Calculated properties

According to r²SCAN, CrCaOTe2(001) surface [C2/m, no. 12] (top layer Te, then Ca) has a WF of 4.8 eV.

According to r2SCAN+rVV10, ordered CuInTe1.5S0.5(110) surface [C2, no. 5] (top layer Cu, then Te, from the bulk band edges) has an electron affinity (EA) of 4.5 eV.

According to r2SCAN+rVV10, Ba3AsN(110) surface [C2/m, no. 12] (top layer BaAs, then 2 Ba) has a surface energy γ of 0.5 J/m^2.

According to r²SCAN, Nb2TaB4(101) surface [Immm, no. 71] (top layer B, then Nb) has a WF of 4.2 eV.

According to r2SCAN+rVV10, the (102) surface of beta-V2O5 [P21/m] (ending in O over V, O, O, O, 2 O, 2 V, 2 O, V and O) has a surface energy γ of 0.4 J/m^2.

At the r2SCAN with HSE06 band edges level, O vacancy in cotunnite HfO2 [Pnma] (site 4c at 0.48 0.25 0.84) (remark: further charges may be stable) shows a ZPL (h⁺ capture at q = +1) of 3.63 eV, a reorganisation energy λ for hole capture by a centre of charge +1 of 1.07 eV, a ⟨ħω⟩ (h⁺ capture, initial q = +1) of 49 meV, a lower-bound Huang-Rhys factor for capture of a hole by the defect with charge +1 of 21.8, a crossing-point barrier for nonradiative multiphonon hole capture by the center in charge state +1 of 1.53 eV and a photoluminescence peak energy for radiative recombination of a valence-band hole with the defect in charge state +1 of 2.56 eV.

At the r2SCAN with HSE06 band edges level, a vacancy on the scandium sublattice (VSc) in lithium scandium oxide (LiScO2) [I41/amd, no. 141] (at the allowed chemical potentials that minimize its formation energy) (remark: further charges may be stable) shows a defect formation energy of the +1 charge state for E_F at the valence band edge of 4.33 eV, a defect formation energy of the 0 charge state for E_F at the valence band edge of 5.63 eV, a defect formation energy of the -1 charge state for E_F at the valence band edge of 7.26 eV, a defect formation energy of the -2 charge state for E_F at the valence band edge of 7.77 eV and a defect formation energy of the -3 charge state for E_F at the valence band edge of 9.51 eV.

At the r2SCAN+rVV10 level, GaSbS3(111) surface [Pnma, no. 62] (top layer S, then Sb, S and S) shows a Δz of surface S (positive away from the slab center) of 0.28 angstrom.